First-principles data

r²SCAN+rVV10 predicts that the reaction Ru(EtCp)2 → C14H17Ru* + H* (by C-H scission; Ru(EtCp)2 = bis(ethylcyclopentadienyl)ruthenium) at a full inhibitor layer of butanal (bound by butanal → C4H7O* + ½ H2; 4.0 per nm²), less one molecule per cell, on bare W(110) slab (surface cell area 1.48 nm²) has a reacting C-H distance at the transition state of 1.50 Å, a reacting H-W distance at the transition state of 1.85 Å and a reacting C-W distance at the transition state of 2.29 Å.
r²SCAN+rVV10 gives the reaction Ru(tmm)(CO)3 → C7H5O3Ru* + H* (by C-H scission; Ru(tmm)(CO)3 = tricarbonyl(trimethylenemethane)ruthenium) at a full inhibitor layer of ethanethiol (bound by EtSH → C2H5S* + ½ H2; 6.3 per nm²) on bare Ru(0001) (1.57 nm² cell) (remark: the inhibitors move aside, over an unknown barrier) a reacting C-H distance at the transition state of 1.62 Å, a reacting H-Ru distance at the transition state of 1.65 Å and a reacting C-Ru distance at the transition state of 2.17 Å.
r²SCAN+rVV10 predicts that the reaction Ru(EtCp)2 → C14H17Ru* + H* (by C-H scission; Ru(EtCp)2 = bis(ethylcyclopentadienyl)ruthenium) at a full inhibitor layer of butanethiol (bound by BuSH → C4H9S* + ½ H2; 5.9 per nm²), less one molecule per cell, on bare Mo(110) slab (surface cell area 1.54 nm²) (remark: an unconfirmed saddle; the inhibitors move aside, over an unknown barrier) has a reacting C-H distance at the transition state of 1.60 Å, a reacting H-Mo distance at the transition state of 2.12 Å and a reacting C-Mo distance at the transition state of 2.51 Å.
r²SCAN+rVV10 gives the reaction Hf(NMe2)4 → C8H23HfN4* + H* (by C-H scission; Hf(NMe2)4 = tetrakis(dimethylamido)hafnium) at a full inhibitor layer of pivalic acid (bound by tBuCOOH → C5H9O2* + ½ H2; 3.4 per nm²), less one molecule per cell, on bare Cu(111) (1.48 nm² cell) (remark: the inhibitors move aside, over an unknown barrier) a reacting C-H distance at the transition state of 1.81 Å, a reacting H-Cu distance at the transition state of 1.76 Å and a reacting C-Cu distance at the transition state of 2.82 Å.
r²SCAN+rVV10 predicts that the reaction RuCp2 → C10H9Ru* + H* (by C-H scission, on the surface's metal atoms; RuCp2 = bis(cyclopentadienyl)ruthenium) at a full inhibitor layer of bis(dimethylamino)dimethylsilane (bound by SiMe2(NMe2)2 → SiC4H12N* + C2H6N*; 1.1 per nm²) on bare TiN(100) slab (surface cell area 1.78 nm²) has a reacting C-H distance at the transition state of 1.65 Å, a reacting H-Ti distance at the transition state of 1.75 Å and a reacting C-Ti distance at the transition state of 2.19 Å.
r²SCAN+rVV10 predicts that the reaction Hf(NMe2)4 → C8H23HfN4* + H* (by C-H scission; Hf(NMe2)4 = tetrakis(dimethylamido)hafnium) at a full inhibitor layer of butylphosphonic acid (bound by BuPO3H2 → PC4H10O3* + H*; 3.8 per nm²), less one molecule per cell, on clean (001) surface of C54-TiSi2 (surface cell area 1.57 nm²) (remark: the slab has a lower form) has a reacting C-H distance at the transition state of 1.65 Å, a reacting H-Ti distance at the transition state of 2.01 Å and a reacting C-Si distance at the transition state of 4.07 Å.
r²SCAN+rVV10 gives the reaction Hf(NMe2)4 → C8H23HfN4* + H* (by C-H scission; Hf(NMe2)4 = tetrakis(dimethylamido)hafnium) at a full inhibitor layer of acetylacetone (enol) (bound by Hacac → C5H7O2* + ½ H2; 2.7 per nm²), less one molecule per cell, on bare Co(0001) slab (surface cell area 1.47 nm²) a reacting C-H distance at the transition state of 1.68 Å, a reacting H-Co distance at the transition state of 1.61 Å and a reacting C-Co distance at the transition state of 2.31 Å.